Computed values

When orthorhombic Y₂Ni₂Pd in Immm is calculated with r2SCAN, the yttrium 4d density of states at the Fermi energy per eV per yttrium atom is 0.83, the nickel 3d density of states at the Fermi energy per eV per nickel atom is 0.66 and the palladium 4d density of states at the Fermi energy per eV per palladium atom is 0.25.